At the rev-vdW-DF2 level, a (10$\bar{1}$1) thin film of YSi$_2$ (approximately 8 Å thick) shows a work function of 4.28 eV.

At the HSE06 level, the (11-20) surface of Zr3N2 (space group R3m) (4.8 Å film) shows a computed band gap of 0.00 eV.

According to PET-OMat-S (machine-learned potential), $\mathrm{Zn_{Cu}}$ in MgPdCuO$_4$ (space group Imma, orthorhombic) (1 out of 4) has a substitution energy of -1.69 eV.

At the MACE-MPA-0+D3(BJ) (machine-learned potential) level, ScAgSnS$_4$ (space group Imma, orthorhombic) shows a formation energy of -1.01 eV/atom.

According to CAM-B3LYP, $\mathrm{V_{Ti}}^{0}$ in ZrTiSi$_2$Se$_2$ (space group P4mm, tetragonal) (48 atoms per supercell) (remark: doubtful) has a computed widest gap near the Fermi level of 1.273 eV and a computed gap between filled and empty levels of 1.273 eV.

At the WC level, the (010) surface plane of La$_3$Pd$_2$Au$_3$ (space group Cmcm, orthorhombic) (10.5 Å thick film) shows a density of states within about 0.2 eV of the Fermi level of 0.718 states/eV per atom.

According to rSCAN, $\mathrm{V_{Si}}^{0}$ (site 3 of 7) in Sn$_8$Si$_7$C (space group P1, triclinic) (32 atoms per supercell) has a density of states within about 0.4 eV of the Fermi level of 0.183 states/eV per atom.

At the HSE06 level, CaYIr2Ga (space group Imm2) shows a computed band gap of 0.00 eV.